First-principles data

r2SCAN+rVV10 predicts that Sr-site co-substituted SrHfO3 perovskite (1 Bi + 1 Na, 8-f.u. cell) (lowest arrangement found, stress-free, space group P1) (remark: not checked against measurements; functionals give different space groups) has a mean bond length of Hf of 2.078 Å, a shortest bond of Hf of 2.018 Å, an effective coordination number of Hf of 6, a largest displacement of Hf from its ideal site of 0.10 Å and a largest displacement of O from its ideal site of 0.54 Å.